Simulation summary

According to r2SCAN on HSE06 geometries, the Mo_{In}–Va_{In} pair in c-indium oxide (charge +1, spin 1/2, on the In site with 6 O at a mean 2.18 Å and the In site with 6 O at a mean 2.19 Å, about C1 symmetry, nucleus: In with 6 O at 2.11 to 2.27 Å, 2.22 Å from the atom with the most spin) (remark: this charge is never the stable one; the isotropic part lacks core polarization) has a ¹¹⁵In isotropic hyperfine constant of -80.6 MHz and an axial hyperfine parameter b for indium-115 (with A∥ = a + 2b) of -2.74 MHz.